Calculated properties

With r2SCAN, we obtain for ZnCd$_2$S$_3$ in No. 44 a volume of 23.3 Å³/atom.
Calculations on Cr$_7$Mo$_6$ in No. 166 with PBE yield a density of states within about 0.4 eV of the Fermi level of 1.165 states/eV per atom, a shear modulus (Hill average) of 79.18 GPa, a Young's modulus (Hill average) of 215.3 GPa, an elastic constant C11 of 371.4 GPa, an elastic constant C12 of 218.6 GPa and an elastic constant C13 of 179.0 GPa.
Calculations on a two-dimensional structure of HfZrTe₂Se₂ with PBE yield a calculated band gap of 0.00 eV.
With PBE+D3(BJ), we obtain for Al$_4$Ga$_4$P$_7$As in No. 156 (-1% uniaxial strain along [0001]) a hole mass (harmonic mean over directions) of 0.301 m_e.
With LDA (VWN), we obtain for IrCo2Ag in P4/mmm (on the lattice of TaCo2Ag) a density of states within about 0.2 eV of the Fermi level of 1.536 states/eV per atom, a mean Fermi velocity of 2.359 10⁵ m/s, a spin polarisation near the Fermi level of -67.81 % and a largest spin moment on one atom of 1.814 μB.
With HSE06@PBE, we obtain for selenium disulfide (SeS$_2$) in No. 5 (at 4 GPa) a calculated band gap of 1.53 eV.
Calculations on Sn$_2$Na$_6$S$_7$ in No. 15 (-2.25% biaxial strain in the (100) plane) with rev-vdW-DF2 yield a calculated smallest direct gap of 1.971 eV.
With PW91, we obtain for Ta2NbN3 in P3 a density of states within about 0.4 eV of the Fermi level of 0.124 states/eV per atom.
Calculations on In$_3$TiO$_6$ in No. 146 with PET-OMat-S (machine-learned potential) (remark: without LO-TO splitting) yield a highest zone-center phonon frequency of 505 cm-1.
Calculations on AlB$_3$N$_2$As$_2$ in No. 44 with LDA yield a density of states within about 0.2 eV of the Fermi level of 0.041 states/eV per atom.
Calculations on SnNiAg$_2$ in No. 216 (-1.5% uniaxial strain along [001], other dimensions held) with PBE yield a density of states within about 0.2 eV of the Fermi level of 0.445 states/eV per atom, a mean Fermi velocity of 7.555 10⁵ m/s, an energy relative to the unstrained cell of 1.525 meV/atom and a uniaxial stress, positive in tension of -1.763 GPa.
Calculations on InAg$_4$Ge in No. 187 with BLYP yield a density of states within about 0.2 eV of the Fermi level of 0.328 states/eV per atom.